First-principles data

Within r2SCAN, TiV2C3 (space group P21/m) (spin-orbit: if heavy) is found to have an ω_log (r2SCAN, with any SOC correction) of 34.2 meV, a clean-limit London penetration depth (r2SCAN, with any spin-orbit correction) of 58 nm, a clean-limit coherence length (r2SCAN, with any SOC correction) of 42 nm, a superconducting gap variation across the Fermi surface (r2SCAN, SOC-corrected where applicable) of 52 % and a r2SCAN λ⟨ω²⟩ with spin-orbit correction where applied of 1296 meV².

Ga4Al5 (space group R-3m, no. 166) (spin-orbit: if heavy) was studied in r2SCAN, where its ω_log (r2SCAN, with any SOC correction) equals 15.0 meV, its clean-limit London penetration depth (r2SCAN, with any spin-orbit correction) equals 25 nm, its clean-limit coherence length (r2SCAN, with any SOC correction) equals 308 nm, its superconducting gap variation across the Fermi surface (r2SCAN, SOC-corrected where applicable) equals 37 % and its r2SCAN λ⟨ω²⟩ with spin-orbit correction where applied equals 281 meV².

Within r2SCAN, LiCu2Si (space group Fm-3m) (spin-orbit: if heavy) is found to have an ω_log (r2SCAN, with any SOC correction) of 19.4 meV and a r2SCAN λ⟨ω²⟩ with spin-orbit correction where applied of 194 meV².

Ti2AlO (space group P63/mmc, no. 194) (spin-orbit: if heavy) was studied in r2SCAN, where its ω_log (r2SCAN, with any SOC correction) equals 29.1 meV, its clean-limit London penetration depth (r2SCAN, with any spin-orbit correction) equals 82 nm, its clean-limit coherence length (r2SCAN, with any SOC correction) equals 200 nm, its superconducting gap variation across the Fermi surface (r2SCAN, SOC-corrected where applicable) equals 39 % and its r2SCAN λ⟨ω²⟩ with spin-orbit correction where applied equals 537 meV².

AgO (space group P42/mmc, no. 131) (spin-orbit: if heavy) was studied in r2SCAN, where its ω_log (r2SCAN, with any SOC correction) equals 17.1 meV, its clean-limit London penetration depth (r2SCAN, with any spin-orbit correction) equals 84 nm, its clean-limit coherence length (r2SCAN, with any SOC correction) equals 20 nm, its superconducting gap variation across the Fermi surface (r2SCAN, SOC-corrected where applicable) equals 36 % and its r2SCAN λ⟨ω²⟩ with spin-orbit correction where applied equals 712 meV².

Within r2SCAN, TiVC2 (space group Pmmn, no. 59) (spin-orbit: if heavy) is found to have an ω_log (r2SCAN, with any SOC correction) of 30.7 meV, a London magnetic penetration depth of the defect-free crystal of 54 nm, a clean-limit coherence length (r2SCAN, with any SOC correction) of 27 nm, a superconducting gap variation across the Fermi surface (r2SCAN, SOC-corrected where applicable) of 70 % and a r2SCAN λ⟨ω²⟩ with spin-orbit correction where applied of 1483 meV².

Within r2SCAN, Ru5Si3 (space group Pbam, no. 55) (spin-orbit: if heavy) is found to have an ω_log (r2SCAN, with any SOC correction) of 15.9 meV, a clean-limit London penetration depth (r2SCAN, with any spin-orbit correction) of 84 nm, a clean-limit coherence length (r2SCAN, with any SOC correction) of 45 nm, a superconducting gap variation across the Fermi surface (r2SCAN, SOC-corrected where applicable) of 35 % and a r2SCAN λ⟨ω²⟩ with spin-orbit correction where applied of 316 meV².

Within r2SCAN, Ca2Rh3In (space group P63/mmc, no. 194) (spin-orbit: if heavy) is found to have an ω_log (r2SCAN, with any SOC correction) of 12.1 meV, a clean-limit London penetration depth (r2SCAN, with any spin-orbit correction) of 73 nm, a clean-limit coherence length (r2SCAN, with any SOC correction) of 2020 nm, a r2SCAN λ⟨ω²⟩ with spin-orbit correction where applied of 75 meV² and a thermodynamic critical field Hc at 0 K of 2 mT.

Within r2SCAN, BaSi2 (space group I41/amd, no. 141) (spin-orbit: if heavy) is found to have an ω_log (r2SCAN, with any SOC correction) of 15.7 meV, a clean-limit London penetration depth (r2SCAN, with any spin-orbit correction) of 84 nm, a clean-limit coherence length (r2SCAN, with any SOC correction) of 531 nm and a r2SCAN λ⟨ω²⟩ with spin-orbit correction where applied of 227 meV².

Within r2SCAN, Y4Be4Al3Si (space group P-6m2, no. 187) (spin-orbit: if heavy) is found to have an ω_log (r2SCAN, with any SOC correction) of 18.4 meV, a clean-limit London penetration depth (r2SCAN, with any spin-orbit correction) of 60 nm, a clean-limit coherence length (r2SCAN, with any SOC correction) of 50 nm, a superconducting gap variation across the Fermi surface (r2SCAN, SOC-corrected where applicable) of 62 % and a r2SCAN λ⟨ω²⟩ with spin-orbit correction where applied of 506 meV².